DFT results

1. amorphous SiO2 film surface with an areal OH density of 4.1/nm², MoO2Cl2 adsorbed on a full inhibitor layer of butyltrihydroxysilane (bound by Si(nBu)(OH)3 + H* → SiC4H11O2* + H2O; 2.8 per nm²), surface cell area 1.45 nm², p = 10 Pa: transition-state theory on optB88-vdW//r²SCAN+rVV10 (remark: not checked against measurements; one patch of a glass that a learned potential made; the slab has a lower form; with estimated vibrations) log10 θeq of the intact molecule at 400 °C, neglecting reactions -6.1